DFT results

## Si(100)(2×1) with 0.5 ML OH and 0.5 ML H paired on each dimer, with OH confined to one side of the row, surface O atom (bonded to 2 H; donating an H bond to F, donating an H bond to O; 1.0 Å above the adsorbate-free surface's top heavy atom) beside reacted XeF2 (split into Xe (with no bond to the surface) and 2 × F (on Si)), coverage 0.85 per nm²
r2SCAN ΔSCF on r2SCAN+rVV10 geometries results
remark: its lab check passed, but had no case like this; other products may be lower
O 1s XPS binding energy referred to the vacuum level of the surface before adsorption and calibrated to a single measured peak: 537.18 eV

## SiBr2Cl adsorbed on Si-terminated TiSi(210) (axes b < c < a)
rev-vdW-DF2 results
remark: some starts fell apart, so it may be short-lived
minimum adsorbate–surface Si–Ti distance: 2.49 Å
minimum adsorbate–surface Br–Ti distance: 2.65 Å
d(Cl–Si) in the adsorbate: 2.10 Å
d(Si–Br) in the adsorbate: 2.47 Å

## rock-salt MgO with 2 Be for Mg in 16 formula units, one quasi-random cell, (111) film at -1% biaxial strain, space group P1
PBEsol results
remark: not checked against measurements
elastic strain energy relative to the stress-free state: 3.9 meV per formula unit
in-plane stress (σ_xx + σ_yy)/2 (tensile positive): -3.5 GPa

## bare Mo(110) surface, C atom (bonded to 3 C and Ru; one of 2 alike) of intact adsorbed Ru(EtCp)2, coverage 0.89 per nm²
r2SCAN ΔSCF on r2SCAN+rVV10 geometries results
remark: its lab check passed, but had no case like this; partly dissociated, with a bond stretched by over 18%
C 1s BE (vs. E_F, one-point calibration to experiment): 284.41 eV

## amorphous HfO2 with 6.7 OH per nm², reaction HfCl4 → HfCl3* + Cl* at a full inhibitor layer of bis(dimethylamino)dimethylsilane (bound by SiMe2(NMe2)2 + H* → SiC4H12N* + C2H7N; 1.7 per nm²), 1.19 nm² cell, gas at 10 Pa
transition-state theory on optB88-vdW//r2SCAN+rVV10 results
remark: not checked against measurements; includes a rearrangement of the surface; one patch of a glass that a learned potential made; the product can fall back, so it assumes a further step that takes 1 s; with estimated vibrations
log10 of the net rate per site in s⁻¹ at 150 °C, ignoring competing reactions: -12.0
log10 of the net rate per site in s⁻¹ at 250 °C, ignoring competing reactions: -9.5
log10 of the net rate per site in s⁻¹ at 350 °C, ignoring competing reactions: -7.8

## 3C-SiC (F-43m) with Ge on 0.926% of the Si sites (4.5×10²⁰ cm⁻³), periodic array of neutral dopants, at the undoped r2SCAN lattice, no spin-orbit coupling
TASK on r2SCAN geometries results
remark: not checked against measurements
ΔE_VBM (doped minus undoped, host cores aligned): 0.004 eV
fraction of spectral weight preserved at the valence band edge: 100 %
proportion of the VBM wavefunction residing on Ge: 0.4 %
CBM energy of the doped crystal relative to the pristine CBM, after alignment at the host cores: 0.007 eV
spectral weight retained by the conduction band edge: 100 %
Ge character of the CBM: 0.8 %

## monoclinic P21/c ZrO2 co-doped with Lu (12.5%) and Ta (12.5%) on the cation sublattice, stress-free, one quasi-random Zr24Lu4Ta4O64 cell
r2SCAN+rVV10 results
effective coordination number (ECN) of O: 3.4
average first-shell bond length of O: 2.134 Å

## low-density non-crystalline InGaZnO4 (mass density 4.75 g/cm³), O atom (bonded to 1 In, 1 Ga and 1 Zn; 3.63 Å from the defect) at interstitial H (charge -1; as a hydroxyl; nearest metals Ga at 2.4 Å, In at 2.5 Å, Zn at 2.7 Å, In at 2.9 Å and In at 3.0 Å)
r2SCAN results
remark: not checked against measurements; a learned potential made the glass; metals trap two of the electrons, and in HSE06 such forms are almost never as stable as charge +1; without the cell's charged background, about 0.2 eV higher per unit of positive charge; with the core hole its sign may differ
O 1s binding energy shift without final-state effects, relative to the O average in the defect-free film: -0.07 eV
O 1s BE shift (initial state only, same atom, defective minus pristine): 0.03 eV